{"compound": "orthorhombic Mg₁₄NiMnO₁₆", "space_group": "Pmmm", "method": "r2SCAN+U", "electron effective mass m_n* (density of states) [mₑ]": 14, "CB effective density of states at 300 K [per cm³]": 1.4e+21, "spacing of the two lowest conduction bands in the spin channel of the CBM [eV]": 0.01, "hole effective mass [mₑ]": 2.6, "m_dh* [mₑ]": 3.8, "hole effective density of states (Nv) at 300 K [per cm³]": 1.9e+20}
{"compound": "orthorhombic LaNiSnSi", "space_group": "Cmcm", "method": "DFT (r2SCAN)", "ΔE_f [eV per atom]": -0.77}
{"compound": "orthorhombic Y₂NiC₄", "space_group": "Ibam", "method": "DFT (r2SCAN)", "mean atomic volume [Å^3/atom]": 13.0}
{"compound": "MnNBr3", "space_group": "C2/m", "method": "r2SCAN+U+rVV10", "m_dh* [mₑ]": 9.4, "hole effective density of states (Nv) at 300 K [per cm³]": 7.3e+20, "energy offset ΔE to the next same-spin valence band [eV]": 0.13}